ZnNiMnO4 [P4_122] by r2SCAN+U shifted to the HSE06 gap => theoretical onset above band gap 0.63 eV, onset of direct absorption at 10 per μm 3.42 eV, direct absorption at 589 nm 0.00 per μm, efficiency of an ideal solar cell 0.5 μm thick by direct absorption 3.0 %
La5Mo2O12 [P1] by r2SCAN+U shifted to the HSE06 gap => theoretical onset above band gap 0.12 eV, onset of direct absorption at 10 per μm 3.51 eV, direct absorption at 589 nm 1.4 per μm, efficiency of an ideal solar cell 0.5 μm thick by direct absorption 12.3 %